Computed values

Compound  Case  Theory  Remark  Result
F/Si(110) at a coverage of one F on every top-layer Si atom  etch step (*Si)(*SiF)2SiF + H2O(g) + H2O(g) → (*Si)(*SiF)2Si(OH) + HF(g) + H2O(g) (H2O replacing F, with a second H2O as the proton's relay), 1.25 nm² cell  HSE06-D3(BJ)//r2SCAN+rVV10 with a ωB97M-V cluster correction  not checked against measurements  co-adsorption energy of both molecules before reaction (negative if bound) -0.98 eV; reaction energy (from the separated reactants to the separated products) 0.19 eV; reaction energy (from the separated reactants to the adsorbed products, before desorption) -0.16 eV; desorption energy of both gaseous products 0.35 eV
OH-terminated α-cristobalite SiO2(101), 4.9 single SiOH/nm²  reaction O-Zr(NMe2)3* + H2O + H2O → O-Zr(NMe2)2(OH)* + HNMe2 + H2O (co-reactant's ligand exchange; following O-H* + Zr(NMe2)4 → O-Zr(NMe2)3* + HNMe2; the grafted Zr is bonded to one O and one OH of the surface), 1.63 nm² cell  ωB97M-V//r2SCAN+rVV10  not checked against measurements  co-adsorption energy of both molecules before reaction (negative if bound) -1.32 eV; reaction energy (from the separated reactants to the separated products) -0.62 eV; reaction energy (from the separated reactants to the adsorbed products, before desorption) -1.73 eV; desorption energy of both gaseous products 1.11 eV
(0001)-oriented β-Si3N4 covered by NH2 and NH species at respective areal densities of 6.0 and 6.0 per nm²  etch step (*N)2(*NH)Hf(NH2) + HF(g) + H2O(g) → (*N)2(*NH)HfF + H2O(g) + NH3(g) (HF replacing NH2, with H2O as the proton's relay; Hf in place of the reacting Si atom; the site also has a dative bond to *NH), 1.50 nm² cell  rev-vdW-DF2//r2SCAN+rVV10  not checked against measurements; a lower adsorbed state, with the proton already passed, may exist  co-adsorption energy of both molecules before reaction (negative if bound) -1.22 eV
germanium (100) surface in the 2×1 reconstruction with one hydrogen atom at each end of every dimer  etch step (*Ge)2(*GeH)GeH + H2O(g) + H2O(g) → (*Ge)(*GeH)GeH(OH) + *GeH + H2O(g) (H2O breaking the Ge-Ge back bond, with a second H2O as the proton's relay), 1.28 nm² cell  HSE06-D3(BJ)//r2SCAN+rVV10 with a ωB97M-V cluster correction  not checked against measurements  co-adsorption energy of both molecules before reaction (negative if bound) -0.62 eV; reaction energy (from the separated reactants to the separated products) 0.77 eV; reaction energy (from the separated reactants to the adsorbed products, before desorption) 0.37 eV; desorption energy of the gaseous product 0.40 eV
a-HfO2 with an areal fluorine density of 6.7×10¹⁴ cm⁻²  etch step *HfF5 + *O + HF(g) + HF(g) → *HfF5-F + *O-H + HF(g) (HF splitting its H-F bond over HfF5 and O, with a second HF as the proton's relay), at a site where one Hf atom starts bonded to F at 1.89, F at 2.06, F at 2.09, F at 2.15, F at 2.16, O at 1.96 Å, 1.19 nm² cell  r2SCAN+rVV10  not checked against measurements; one patch of a glass that a learned potential made; one site of one small amorphous model; the surface is metastable, as it has a lower form  co-adsorption energy of both molecules before reaction (negative if bound) -1.53 eV; reaction energy (from the separated reactants to the separated products) -0.58 eV; reaction energy (from the separated reactants to the separated products, at the best site found) -0.89 eV; reaction energy (from the separated reactants to the adsorbed products, before desorption) -1.52 eV
(100) surface of Si0.5Ge0.5 in the 2×1 reconstruction with one H at each end of every dimer  etch step (*GeH)(*Si)2SiF + HF(g) + H2O(g) → (*GeH)(*Si)SiF2 + *SiH + H2O(g) (HF breaking the Si-Si back bond, with H2O as the proton's relay), at the Si that starts bonded to F at 1.62, Si at 2.35, Si at 2.36 and Ge at 2.46 Å, whose 2.36 Å bond breaks, 1.22 nm² cell  r2SCAN+rVV10  not checked against measurements; one random arrangement of the alloy  co-adsorption energy of both molecules before reaction (negative if bound) -0.94 eV; reaction energy (from the separated reactants to the separated products) -0.98 eV; reaction energy (from the separated reactants to the adsorbed products, before desorption) -1.33 eV; desorption energy of the gaseous product 0.35 eV
AlN(10-10) with each topmost Al capped by one NH2 and each topmost N by one H  etch step *Al + *NH2 + HF(g) + H2O(g) → *Al-F + H2O(g) + NH3(g) (HF turning NH2 into NH3, with H2O as the proton's relay), 0.93 nm² cell  HSE06-D3(BJ)//r2SCAN+rVV10  not checked against measurements  co-adsorption energy of both molecules before reaction (negative if bound) -1.40 eV; reaction energy (from the separated reactants to the separated products) -1.31 eV; reaction energy (from the separated reactants to the adsorbed products, before desorption) -1.40 eV; desorption energy of both gaseous products 0.09 eV
a-InGaZnO4 with 6.9 OH/nm²  etch step *In + *OH + HF(g) + NH3(g) → *In-F + H2O(g) + NH3(g) (HF turning OH into H2O, with NH3 as the proton's relay, with its F going to In), 1.16 nm² cell  rev-vdW-DF2//r2SCAN+rVV10  not checked against measurements; one patch of a glass that a learned potential made; the surface is metastable, as it has a lower form  co-adsorption energy of both molecules before reaction (negative if bound) -1.54 eV; reaction energy (from the separated reactants to the separated products, at the best site found) -0.48 eV; reaction energy (from the separated reactants to the adsorbed products, before desorption) -1.58 eV